Task: estimate the r2SCAN+rVV10 result for the reaction [C6H5O3P]H* + MoO2Cl2 → [C6H5O3P]MoO2Cl* + HCl at a full inhibitor layer of phenylphosphonic acid (bound by PhPO3H2 + OH* → PC6H6O3* + H2O; 3.4 per nm²), less one molecule per cell, on amorphous SiO₂ surface with an OH density of 4.1 nm⁻² (A = 1.45 nm² per cell) (remark: one patch of a glass that a learned potential made; the slab has a lower form).
Answer: length of the reacting H–Cl bond in the transition-state structure 1.66 angstrom, length of the reacting Mo–O bond in the transition-state structure 2.24 angstrom, length of the reacting O–H bond in the transition-state structure 1.11 angstrom and length of the reacting Mo–Cl bond in the transition-state structure 3.21 angstrom

Q: What does r2SCAN+rVV10 give for the reaction O-H* + HfCl4 → O-HfCl3* + HCl at a full inhibitor layer of dichlorodimethylsilane (bound by SiMe2Cl2 + H* → SiC2H6Cl* + HCl; 3.3 per nm²), less one molecule per cell, on amorphous HfO₂ surface with an OH density of 6.7 nm⁻² (A = 1.19 nm² per cell) (remark: one patch of a glass that a learned potential made)?
A: The length of the reacting H–Cl bond in the transition-state structure is 1.33 angstrom, the length of the reacting Hf–O bond in the transition-state structure is 1.96 angstrom, the length of the reacting O–H bond in the transition-state structure is 1.78 angstrom and the length of the reacting Hf–Cl bond in the transition-state structure is 2.80 angstrom.